First-principles data

silicon, Li–Pt defect pair (Li_{i}–Pt_{Si}), charge -1, spin 1, about Cs symmetry, nucleus: Si with 4 Si at 2.35 to 2.37 Å, 3.72 Å from the atom with the most spin, mean of 2 alike / PBEsol on HSE06 geometries (remark: the ground state is unsure; sensitive to the k-mesh; rough, as it's sensitive to the k-mesh; the isotropic part lacks core polarization) / A_iso(²⁹Si) -10.1 MHz / A_dip(²⁹Si) (A∥ = A_iso + 2A_dip) -1.01 MHz
4H-SiC/SiO2 heterostructure formed on the polar faces, O atom (bonded to 3 Si at 1.80 to 1.90 Å; 2.6 Å from the defect's centre; 0.4 Å into the 4H-SiC from the interface at the C face (000-1) of 4H-SiC) at a Si vacancy (charge +1; spin moment 1 μB; 1.4 Å into the 4H-SiC from the interface at the C face (000-1) of 4H-SiC) in a stack / PBEsol ΔSCF on HSE06 geometries (remark: atoms' shifts narrowly missed their lab check; one small model of the interface; the mean of any spin-split line; atoms move off their sites) / O 1s core-level shift (CLS) referenced to the same atom in the defect-free cell 1.65 eV
inward migration of nitrogen at the Al/Ni-terminated (110) surface of NiAl, N coverage 10.0 nm⁻² (7 per cell), least strongly bound atom, lowest-energy subsurface site at depth ≤ 2.15 Å → lowest-energy site at depth 2.15–4.3 Å, others stay on the surface / r2SCAN+rVV10 + harmonic transition-state theory on rescaled rev-vdW-DF2 geometries and vibrations (remark: not checked against measurements; the layer reconstructs the surface, and other reconstructions may be lower) / decadic logarithm of the 200 °C rate coefficient in s⁻¹ 8.8 / decadic logarithm of the 300 °C rate coefficient in s⁻¹ 9.6 / decadic logarithm of the 400 °C rate coefficient in s⁻¹ 10.1
polar orthorhombic hafnia [Pca21], N incorporated on the O sublattice, charge +1, at a 3-fold site of O, C1 symmetry, atom: the defect's N, with 1 O and 4 Hf as neighbours / r²SCAN / highest local vibrational mode (LVM) frequency with only this atom allowed to move 686 1/cm / second-highest vibrational wavenumber from the single-atom partial Hessian (all other atoms frozen) 549 1/cm / single-atom vibrational frequency in the softest direction with all other atoms frozen 433 1/cm